First-principles data

According to r2SCAN+rVV10, cubic AgCdSb (space group #216) (remark: metallic, and in good metals electrons carry most of the heat) has a bulk-to-shear modulus ratio of 6.25, a longitudinal speed of sound of 3.31 km/s, a transverse speed of sound of 1.20 km/s, a v_m of 1.37 km/s, a Θ_D of 141 K and a minimum lattice thermal conductivity κ_min of 0.39 W/m·K.
At the r2SCAN+rVV10 level, monoclinic C8H6O5Pb (space group #14) shows a bulk-to-shear modulus ratio of 2.66, a longitudinal speed of sound of 3.80 km/s, a transverse speed of sound of 1.90 km/s, a v_m of 2.14 km/s, a Θ_D of 293 K and a minimum lattice thermal conductivity κ_min of 0.90 W/m·K.
At the r2SCAN+U level, ZnFeGeO4 (space group P4122) shows a bulk-to-shear modulus ratio of 2.44, a longitudinal speed of sound of 6.95 km/s, a transverse speed of sound of 3.58 km/s, a v_m of 4.00 km/s, a Θ_D of 543 K and a minimum lattice thermal conductivity κ_min of 1.6 W/m·K.
At the r2SCAN level, Zr5MoRh4 (space group P4/mmm) (remark: metallic, and in good metals electrons carry most of the heat) shows a bulk-to-shear modulus ratio of 3.85, a longitudinal speed of sound of 5.04 km/s, a transverse speed of sound of 2.21 km/s, a v_m of 2.50 km/s, a Θ_D of 285 K and a minimum lattice thermal conductivity κ_min of 0.77 W/m·K.